| formula | case | theory | remark | adsorption energy (negative if bound) [eV] |
|---|---|---|---|---|
| SiH3(NiPr2)/m-HfO2(001) (clean surface) | molecularly adsorbed at 0.95 per nm² | ωB97M-V//r2SCAN+rVV10 | not checked against measurements; the surface is metastable, as it has a lower form; at best metastable, as a reacted form is lower in r2SCAN+rVV10; a bond of the surface opens | -2.24 |
| aniline adsorbed on α-cristobalite SiO2(101) with 4.9 Cl per nm² | molecularly adsorbed at 0.61 per nm² | RPBE-D3//r2SCAN+rVV10 | not checked against measurements | -0.41 |